DFT results

Q: What does DFT (r2SCAN) give for the complex formed by sulfur incorporated on the oxygen sublattice and interstitial lithium in baddeleyite-type hafnium(IV) oxide (charge +1, on the O site with 3 Hf at 2.04 to 2.14 Å, atom: Hf with 6 O at 2.03 to 2.41 Å, 1 S at 2.37 Å and 1 Li at 2.49 Å, 2.4 Å from the defect)?
A: The Bader charge of Hf (ground state) is 2.50 e and the change in the Bader charge of Hf (from the perfect crystal) is -0.15 e.

Task: estimate the DFT (r2SCAN) result for the complex formed by hafnium incorporated on the aluminum sublattice and nitrogen incorporated on the oxygen sublattice in rhombohedral perovskite lanthanum aluminium oxide (charge 0, atom: Hf with 1 N at 1.98 Å and 5 O at 2.03 to 2.09 Å, part of the defect).
Answer: Bader charge of Hf (ground state) 2.44 e